Simulation summary

Within PBEsol, NbMoGe2Si2 (Pm) is found to have an average DOS within approximately ±0.4 eV of the Fermi level of 0.332 states/eV per atom.
Within r2SCAN, a 2D sheet of VWS2Se2 (remark: doubtful) is found to have an electron work function of 5.86 eV.
Cd3Hg3Se2Te4 (P3m1) was studied in PET-MAD-S 1.6 (machine-learned potential), where its wavenumber of the lowest-lying optical phonon at the Brillouin zone centre (negative if imaginary) equals 15.13 cm-1.
Nb5Ti3N8 (P2/m) was studied in optB88-vdW, where its calculated bandgap equals 0.00 eV.
Within HSE06, cubic perovskite cesium lead trifluoride ([001] axis strained uniaxially by +1.5%) is found to have a calculated lowest direct bandgap of 3.696 eV.
A 2D sheet of ordered WS0.5Se1.5 (uniaxial strain εyy = +3%, y in-plane and ⊥ shortest lattice vector) was studied in PBEsol, where its me* equals 0.30 m0.
Within PBE, SiGe (Pmma) (-1% biaxial strain in the (010) plane) is found to have a volume per atom of 21.7 Å³ per atom.
ZrSeS (P2_13) was studied in SevenNet-l3i5 (machine-learned potential), where its formation energy equals -1.16 eV per atom.
Ga5AlSb6 (P31m) was studied in PBEsol, where its formation energy equals -0.11 eV per atom.
Within r2SCAN, NaAgF2 (P4/mmm) is found to have a calculated bandgap of 0.96 eV.
Within WC, Pb2HfTiO6 (R3m) is found to have a hole eff. mass (directional harmonic avg.) of 0.521 m0.
AlInN2 (R-3m) (+1.5% uniaxial strain along [0001]) was studied in PET-OMat-S (machine-learned potential), where its volume per atom equals 10.8 Å³ per atom.
Within SevenNet-0+D3(BJ) (machine-learned potential), MoSeTe (R3m) is found to have a bulk modulus B of 53 GPa.
Within GLLB-SC, K4BePAs (R3m) (sheared by +1.12% between the [1-100] and [0001] axes) (remark: doubtful) is found to have a hole eff. mass (directional harmonic avg.) of 3.582 m0.
Within PET-OMAD-S (machine-learned potential), ordered Cd0.5Hg0.5Te (P3m1) ([11-20] axis strained uniaxially by +1%) is found to have a wavenumber of the lowest-lying optical phonon at the Brillouin zone centre (negative if imaginary) of 19.19 cm-1.
cubic BTO (Pm-3m) (biaxially strained by -1.2% in the (001) plane) was studied in SCAN, where its me* equals 0.63 m0. Experimentally, unstrained BaTiO3 (P4mm) has an electron mass of 6.5 m_e.
WMo2Ni2 (C2/m) ([100] axis strained uniaxially by +2%) was studied in PET-OMat-S (machine-learned potential), where its volume per atom equals 14.0 Å³ per atom.
Within MACE-MPA-0 (machine-learned potential), ordered Sc0.5Ga0.5N (P4/mmm) is found to have a second-order elastic constant C44 of 120.2 GPa.
Within HSEsol, KLaTi2O6 (Amm2) (under 2 GPa) is found to have a calculated bandgap of 3.36 eV.
Within PBE, MnPtNi2 (Pmmm) ([001] axis strained uniaxially by +0.5%) is found to have a net spin moment of 1.25 μB per atom.
HfAsI (P3m1) (-1% biaxial strain in the (0001) plane) was studied in PET-OMAD-S+D3(BJ) (machine-learned potential), where its volume per atom equals 25.1 Å³ per atom.
wurtzite silicon carbide (biaxially strained by +1% in the (11-20) plane) was studied in PBEsol, where its elastic strain energy equals 3.097 meV/atom and its average in-plane stress (tensile positive) equals 5.392 GPa.
MoVSe4 (Pc) was studied in PBE (remark: doubtful: it includes the strain energy of another functional's geometry), where its formation energy equals -0.30 eV per atom.
Within PBEsol, TiRuO4 (Cmmm) (sheared by +3.6% between the [001] and [010] axes) is found to have an average DOS within approximately ±0.2 eV of the Fermi level of 0.686 states/eV per atom, an elastic strain energy of 4.344 meV/atom and a shear stress component of 3.696 GPa.